Computed values

thiospinel CuFeCr₄S₈
functional: r2SCAN
G: 46 GPa
modulus of elasticity: 119 GPa

Ni7Ge (space group Fm-3m)
functional: r2SCAN
G: 95 GPa
modulus of elasticity: 247 GPa

Mn13Pd7Ga (space group C2)
functional: r2SCAN
G: 51 GPa
modulus of elasticity: 133 GPa

Ti₅MnSb₂ (space group I4/mcm)
functional: r2SCAN
G: 62 GPa
modulus of elasticity: 158 GPa